DFT results

VFe2KCl8 in P-1 by r2SCAN+U+rVV10 => shortest Fe–Cl bond length 2.22 Å, shortest V–Cl bond length 2.37 Å, shortest K–Cl bond length 3.18 Å
HgNp(SO4)2 in P-3m1 by r2SCAN+rVV10 => mean atomic volume 17.1 A^3/atom
Ca5Pd6Sn6 in Im-3m by r2SCAN meta-GGA => free-carrier plasma frequency 4.00 eV, Fermi-surface rms average of v_F 6.85 ×10⁵ m/s, ρ·λ 22.3 ×10⁻¹⁶ Ω m²
AgPd14Ti in P4/mmm by r2SCAN meta-GGA => imaginary part of the interband dielectric function at 3 eV 12, imaginary part of the interband dielectric function at 5 eV 5.3
PtRb5O2Se in P4/mmm by r2SCAN+rVV10 => energy separation to the next valence band of the same spin 0.25 eV
InCsS2 in C2/c by r2SCAN+rVV10 shifted to the HSE06 gap => absorption threshold for vertical transitions at α = 1 μm⁻¹ 3.38 eV, computed absorption onset energy minus bandgap 0.03 eV, absorption threshold for vertical transitions at α = 10 μm⁻¹ 3.99 eV, α at 589 nm (direct transitions only) 0.00 per μm, ideal solar cell efficiency η (thickness L = 0.5 μm, direct absorption) 1.7 %
PuUBa2S6 in P2_1/c by r2SCAN+rVV10 => computed bandgap 0.36 eV
NaLaMgH6 in P3 by r2SCAN + SOC => band gap E_g including spin-orbit coupling (r2SCAN) 3.41 eV
beta-Sn2P2O7 in P-1 by HSE06 hybrid DFT => computed bandgap 4.07 eV
RhLaSi2 in Pnma by r2SCAN meta-GGA => average Bader volume of La 21.0 Å^3, average Bader volume of Rh 20.1 Å^3, average Bader volume of Si 17.7 Å^3
ZnCs2PH in P2_1/m by HSE06 hybrid DFT => computed E_g (direct) 2.29 eV, computed E_g (with SOC) 2.28 eV
PtCoY2Si4 in Amm2 by r2SCAN meta-GGA => product of resistivity and electron mean free path along the least favourable axis 40.7 ×10⁻¹⁶ Ω m²
SnAu9Ca2 in R-3m by r2SCAN meta-GGA => lightness (L*) 81, a* value 5, b* 4, chroma (C*_ab) 6
BiCrTiO6 in P42nm by r2SCAN+U => mean net atomic charge of Bi from Bader analysis 2.64 e, mean net atomic charge of Cr from Bader analysis 1.95 e, mean net atomic charge of Ti from Bader analysis 2.43 e, mean net atomic charge of O from Bader analysis -1.17 e
Hf4BiSbAs2 in P-6m2 by r2SCAN meta-GGA => number of 5s electrons per antimony atom in filled states 1.5, centroid of the occupied Sb 5s PDOS (E_F = 0) -10.13 eV, number of 5p electrons per antimony atom in filled states 3.7, centroid of the occupied Sb 5p PDOS (E_F = 0) -3.31 eV, number of 4s electrons per arsenic atom in filled states 1.4, centroid of the occupied As 4s PDOS (E_F = 0) -12.43 eV
Al2CaSr2Sb4 in C2/m by r2SCAN+rVV10 => modulus of the calcium nuclear quadrupole coupling e²Qq/h 2.56 MHz, highest pure quadrupole resonance frequency of calcium 0.547 MHz, electric field gradient V_zz at Al -1.43 ×10²¹ V/m², η of the EFG at Al 0.26, modulus of the aluminum nuclear quadrupole coupling e²Qq/h 5.08 MHz, highest pure quadrupole resonance frequency of aluminum 1.51 MHz
MoO2F2 in Pmc21 by r2SCAN+rVV10 => effective hole mass for density of states calculations 4.3 m_0, N_v at room temperature 2.2e+20 per cm³, E(VB) − E(VB−1) 0.62 eV
AlCo5Mg2B2 in P4/mbm by r2SCAN meta-GGA => mean atomic volume 10.5 A^3/atom
Cs3NaBe2H8 in P-3m1 by r2SCAN shifted to the HSE06 gap => absorption threshold for vertical transitions at α = 1 μm⁻¹ 5.44 eV, computed absorption onset energy minus bandgap 0.13 eV, absorption threshold for vertical transitions at α = 10 μm⁻¹ 5.83 eV, α at 589 nm (direct transitions only) 0.00 per μm, ideal solar cell efficiency η (thickness L = 0.5 μm, direct absorption) 0.0 %
OsTl2I2Br4 in C2/m by r2SCAN+rVV10 => absolute value of the spin moment μ_S at the Os site (SOC included) 1.05 μB
AlSiAsSe in P3m1 by r2SCAN + SOC => valence-band spin splitting 0.00 meV, CB spin splitting 0.00 meV, spin-splitting coefficient α_CB 0.11 eV Å
SnAs4Te7 in P-3m1 by r2SCAN+rVV10 => mean net atomic charge of Sn from Bader analysis 0.66 e, mean net atomic charge of As from Bader analysis 0.20 e, mean net atomic charge of Te from Bader analysis -0.21 e
NaHg6F12 in R-3 by r2SCAN meta-GGA => imaginary part of the interband dielectric function at 0.5 eV 5.7, imaginary part of the interband dielectric function at 0.75 eV 1.7, imaginary part of the interband dielectric function at 1 eV 0.69, imaginary part of the interband dielectric function at 1.25 eV 0.30, imaginary part of the interband dielectric function at 1.5 eV 0.18, imaginary part of the interband dielectric function at 2 eV 0.10
Ta5ZrC5 in C2/m by r2SCAN meta-GGA => unscreened free-electron (Drude) plasma energy 3.91 eV, smallest principal value of unscreened ħω_p 3.48 eV, lowest plasmon excitation energy 23.07 eV, solar absorptivity of the opaque material 45 %, luminous transmittance of a 10 nm thick film 24 %, spectral width of the indefinite-permittivity range 0.00 eV